Computed values

According to r2SCAN meta-GGA, a Ga atom (bonded to 4 O at 1.83 to 1.98 Å) in amorphous In-Ga oxide (In:Ga = 1:2) (defect-free, quenched sample 2) (remark: such values missed their lab check; a learned potential made the glass) has a gallium-71 quadrupolar coupling C_Q of 28.1 MHz and an electric field gradient asymmetry parameter of 0.26.
According to LAK on r2SCAN geometries, a Ga atom (bonded to 4 O; 3.58 Å from the defect) at an O vacancy holding one H (charge -1; as H on metal; the missing O was bonded to 1 In, 1 Ga and 2 Zn; nearest metals Ga at 1.9 Å, Zn at 2.0 Å, In at 2.2 Å, Zn at 2.7 Å and Ga at 3.5 Å) in underdense amorphous InGaZnO4 of density 5.53 g/cm³ (remark: such values missed their lab check; a learned potential made the glass; it may ionize in a larger cell; metals trap two of the electrons, and in HSE06 such forms are almost never as stable as charge +1) has a gallium-71 quadrupolar coupling C_Q of 16.0 MHz.
According to r2SCAN meta-GGA, a Ga atom (bonded to 4 O; 3.26 Å from the defect) at an O vacancy (charge 0; the missing O was bonded to 3 Ga; nearest metals Ga at 1.4 Å, Ga at 1.6 Å, Ga at 3.3 Å, Zn at 3.3 Å and Zn at 3.3 Å) in In-Ga-Zn oxide (amorphous, 1:3:2 metal atomic ratio) (remark: such values missed their lab check; a learned potential made the glass) has a gallium-71 quadrupolar coupling C_Q of -9.7 MHz and an electric field gradient asymmetry parameter of 0.81.
At the LAK on r2SCAN geometries level, a Ga atom (bonded to 4 O; 3.44 Å from the defect) at an O vacancy (charge +2; the missing O was bonded to 1 In and 3 Zn; nearest metals Zn at 2.0 Å, Zn at 2.3 Å, In at 2.4 Å, Zn at 2.6 Å and Zn at 3.3 Å) in In-Ga-Zn oxide (amorphous, 1:1:4 metal atomic ratio) (remark: such values missed their lab check; a learned potential made the glass) shows a gallium-71 quadrupolar coupling C_Q of -12.8 MHz.